Simulation summary

Formula & Space group & System & Functional & Remark & Substitution energy E$_{sub}$ [eV] \\
\hline
NbRh & P4/mmm & Pt substituting for Rh, 1 in 16 & r2SCAN+SOC & doubtful: it includes the strain energy of another functional's geometry & -0.63 \\
chalcopyrite InCuS$_{2}$ & I$\bar{4}$2d & $\mathrm{Ta_{Cu}}$, 1 out of 8 & DFT (r2SCAN) & - & 2.76 \\
L21 AlCu$_{2}$Ti & - & $\mathrm{Fe_{Ti}}$, 1 out of 8 & DFT-PBEsol & - & 1.53 \\
fcc Ni & - & $\mathrm{Re_{Ni}}$, 1 out of 27 & optB88-vdW & doubtful: it includes the strain energy of another functional's geometry & 0.09 \\
NbSe$_{2}$Br$_{2}$ & C2/m & $\mathrm{P_{Se}}$ (site 1 of 2), 1 out of 20 & r2SCAN+D3(BJ)-ATM & doubtful: it includes the strain energy of another functional's geometry & 0.71 \\
Sn7Ge2Si7 & P2 & Sb substituting for Sn (site 4 of 5), 1 in 14 & DFT (LDA) & doubtful: it includes the strain energy of another functional's geometry & 0.63 \\
W$_{2}$Ti$_{2}$C$_{3}$ & R3m & $\mathrm{Nb_{Ti}}$ (3-fold site), 1 out of 8 & hybrid DFT (HSE06) & - & 0.30 \\
Sc6Ga2N & Fm-3m & Cd substituting for Ga, 1 in 8 & hybrid DFT (HSE06) & - & 0.59 \\
Ba3ZrRu2O9 & P63/mmc & S substituting for O (next to 2 Ru), 1 in 18 & DFT-PBEsol & - & 2.48 \\
4H-SiC & P63mc & Fe substituting for Si (site 2 of 2), 1 in 16 & DFT (r2SCAN) & - & 3.81 \\
Ba$_{2}$P$_{7}$Br & P2$_{1}$/m & $\mathrm{Ge_{P}}$ (site 5 of 5), 1 out of 28 & DFT-PBEsol & doubtful & 1.25 \\
Zn$_{4}$NiRh$_{3}$ & P4/mmm & $\mathrm{Pd_{Ni}}$, 1 out of 4 & PET-OMat-S (machine-learned potential) & - & -0.59 \\
Sn5Ge4Si3 & P3m1 & Bi substituting for Si (next to 3 Ge and 1 Sn), 1 in 9 & hybrid DFT (HSE06) & doubtful: it includes the strain energy of another functional's geometry & 0.01 \\
β-KSiH$_{3}$ & - & $\mathrm{Ge_{Si}}$, 1 out of 8 & PET-OMat-S (machine-learned potential) & - & 0.03 \\
HgCd$_{2}$S$_{3}$ & Cm & $\mathrm{Cl_{S}}$ (site 2 of 6), 1 out of 18 & DFT (r2SCAN) & - & 0.23 \\
Bi$_{2}$OS$_{2}$ & Cmme & $\mathrm{As_{S}}$ (4-fold site), 1 out of 12 & HSE06+D3(BJ) & doubtful: it includes the strain energy of another functional's geometry & 1.94 \\
ZnRuZr$_{2}$ & P4/mmm & $\mathrm{Os_{Ru}}$, 1 out of 8 & hybrid DFT (HSE06) & - & 0.19 \\
ordered CdS$_{0.6}$Te$_{0.4}$ & Cm & $\mathrm{N_{S}}$ (site 3 of 3), 1 out of 9 & DFT (r2SCAN) & - & 3.81 \\
Y2CoIn8 & Cmmm & Hf substituting for Y, 1 in 6 & r2SCAN+rVV10+SOC & - & 1.61 \\
SnZnBa$_{2}$ & P2$_{1}$/m & $\mathrm{Sb_{Sn}}$, 1 out of 8 & vdW-DF-cx & doubtful: it includes the strain energy of another functional's geometry & -0.74 \\
Cu2ZnSnSe4 & I-42m & Hf substituting for Sn, 1 in 5 & optB88-vdW & doubtful: it includes the strain energy of another functional's geometry & -1.89 \\
VNb$_{2}$CN$_{2}$ & P3m1 & $\mathrm{F_{C}}$ (6-fold site), 1 out of 8 & PET-MAD-S 1.6 (machine-learned potential) & - & -1.08 \\
TiSnO$_{3}$ & P$\bar{1}$ & $\mathrm{Ga_{Ti}}$, 1 out of 6 & DFT (r2SCAN) & doubtful: it includes the strain energy of another functional's geometry & 4.95 \\
2H-CuYO$_{2}$ & - & $\mathrm{Ge_{Cu}}$, 1 out of 8 & SevenNet-l3i5 (machine-learned potential) & - & 0.13 \\